Simulation summary

Zr3S5Te (P31m), 2D form, N = 2 layers | r2SCAN+D3(BJ) | electron affinity χ: 5.15 eV
Mn3FeBC3 (Pm) | r2SCAN meta-GGA | formation energy from the elements: 0.06 eV per atom